Calculated properties

[HSE06 + SOC] ZnSe–AlP heterointerface grown on GaAs0.34P0.66(110): valence-band edge of ZnSe above that of AlP = 0.153 eV, calculated band gap of ZnSe = 2.33 eV, calculated band gap of AlP = 2.21 eV
[r2SCAN] CoSi2 on CdS(10-10): interfacial energy per unit area (γ_int) = 1.67 J m⁻²
[r2SCAN+rVV10] film of cubic BaO(100) on tetragonal SrO2(001): ideal work of separation (W_sep) = 0.454 J m⁻², shortest film–substrate distance = 2.54 Å, interfacial dipole energy = -0.647 eV
[r2SCAN+rVV10] P-3m1 MgCl2(0001) on Pmn21 Cu2CdSiS4(010): ideal work of separation (W_sep) = 0.212 J m⁻², shortest film–substrate distance = 3.51 Å, interfacial dipole energy = -0.106 eV
[r2SCAN+rVV10 with HSE06 band edges] orthorhombic CaTiO3(100)/cubic SrTiO3(110) heterojunction, lattice match 3: valence-band edge of CaTiO3 above that of SrTiO3 = -0.525 eV, conduction-band edge of CaTiO3 above that of SrTiO3 = 0.0661 eV
[r2SCAN] Ta2N3F (Amm2, #38): magnetic moment = 0.00 Bohr magnetons per atom
[r2SCAN] rock-salt InAs: density ρ = 6.86 g/cm3, energy above the lowest-energy combination of other phases = 241 meV per atom, cohesive energy per atom = 2.78 eV/atom, DOS at the Fermi level = 0.58 per eV per atom; vs measured: InAs (F-43m): density = 5.68 g/cm³ (300 K); InAs (zinc blende, F-43m): cohesive energy = 549 kJ/mol, or 2.85 eV per atom
[r2SCAN+rVV10 with HSE06 band edges] TiO2(112) [I4_1/amd]/hexagonal GaN(11-20) heterojunction: valence-band edge of TiO2 above that of GaN = -1.28 eV, conduction-band edge of TiO2 above that of GaN = -0.890 eV; vs measured: the interface of GaN with TiO2: valence band offset = 0.09 eV (GaN's edge is the higher, oxidised Ti film, XPS), conduction band offset = 0.34 eV (GaN's edge is the higher, oxidised Ti film, XPS)
[r2SCAN+rVV10 with HSE06 band edges] R-3 CaMgC2O6(10-14) on I-42d CuBSe2(110): valence-band edge of CaMgC2O6 above that of CuBSe2 = -3.49 eV, conduction-band edge of CaMgC2O6 above that of CuBSe2 = 1.36 eV
[r2SCAN] Zr2W3Re (R-3m): volume per atom = 18.2 Å3/atom
[r2SCAN+rVV10] P63/mmc Ti(10-11) on I23 Bi12GeO20(110): shortest film–substrate distance = 1.86 Å, interfacial dipole energy = 0.365 eV
[r2SCAN+rVV10] film of cubic NbN(100) on orthorhombic NiB(010): ideal work of separation (W_sep) = 2.08 J m⁻², shortest film–substrate distance = 2.03 Å, ΔΦ (NbN relative to NiB) = -1.94 eV